compound & space group & functional & computed band gap [eV] & lab value \\
\hline
Cs & Fm-3m & WC & 0.0 & Cs (phase not stated): band gap = 0 eV (metallic, no gap) \\
ordered ZnS$_{0.5}$Te$_{0.5}$ & P3m1, trigonal & GGA-PBEsol & 0.2 & ZnS0.5Te0.5 (alloy): band gap = 2.36 eV \\